Calculated properties

compound & space group & functional & volume [Å³ per atom] \\
\hline
K$_{2}$CdNpSe$_{4}$ & P2/m & r2SCAN+rVV10 & 28.3 \\